When In₄Al₂NAs₅ (P3m1, no. 156) is calculated with DFT-r2SCAN, the theoretical bandgap is 0.00 eV. When SrCaO₄ (C2, no. 5) is calculated with AM05, the theoretical bandgap is 2.86 eV. When Cu₃Ga₂Sb (P4/mmm, no. 123) is calculated with DFT-HSE06, the theoretical bandgap is 0.00 eV. When Y₂MnZrS₆ (R3, no. 146) (↑↑↓ spin order) is calculated with DFT-HSE06, the theoretical bandgap is 2.42 eV. We ran DFT-r2SCAN on Sr₂HgAsSb (Cmc2₁, no. 36) ((001) plane strained biaxially by +1%, remaining dimensions unchanged) and found that its theoretical bandgap is 0.17 eV. We ran optB88-vdW on Y4IrO3 (Cmmm) and found that its theoretical bandgap is 0.00 eV. When InSc₃N₄ (R3m, no. 160) is calculated with DFT-HSE06, the theoretical bandgap is 2.80 eV. When SrCaPb (Pnma) (+3.6% shear strain between [010] and [001]) is calculated with DFT-HSE06, the theoretical bandgap is 0.67 eV. We ran DFT-PBEsol on MnZn4Cd2 (I4/mmm) (remark: not the ground state) and found that its theoretical bandgap is 0.00 eV. We ran M11 on Bi₂Si₃O₉ (P6₃/m, no. 176) (uniaxially strained by +2.4% along [11̄00]) and found that its theoretical bandgap is 10.72 eV. When BaMn₂Pb₂ (I4/mmm, no. 139) (with the lattice vectors of BaMn₂Sn₂) is calculated with DFT-HSE06, the theoretical bandgap is 0.00 eV. We ran DFT-HSE06 on PtPbH₆ (R3̄m, no. 166) and found that its theoretical bandgap is 3.80 eV. We ran DFT-HSE06 on LuBiH₂O₂S₂ (Pm, no. 6) and found that its theoretical bandgap is 3.18 eV. When Sc₂IrRuCo₄C₂ (I4/mmm, no. 139) is calculated with DFT-r2SCAN, the theoretical bandgap is 0.00 eV. We ran TASK on NaBiHf₂O₆ (C2/m, no. 12) and found that its theoretical bandgap is 4.66 eV. When Sb2Ga2NAs3 (P3m1) is calculated with DFT-HSE06, the theoretical bandgap is 0.00 eV.